Within transition-state theory on rev-vdW-DF2//r2SCAN+rVV10, the reaction O-H* + Ru(EtCp)2 → O-Ru(EtCp)* + EtCpH (Ru(EtCp)2 = bis(ethylcyclopentadienyl)ruthenium) at a full inhibitor layer of 2,2,6,6-tetramethyl-3,5-heptanedione (enol) (bound by Hthd + OH* → C11H19O2* + H2O; 1.4 per nm²) on amorphous SiO$_2$ with 4.1 OH/nm² (1.45 nm² cell, gas at 10 Pa) (remark: not checked against measurements; one patch of a glass that a learned potential made; the reference layer relaxed to a lower form; the slab has a lower form; with estimated vibrations) is found to have a log10[k$_{des}$(product) (s⁻¹)] at 250 °C of 9.3 and a log10 of the probability of reaction per gas-surface collision at 250 °C of -31.4.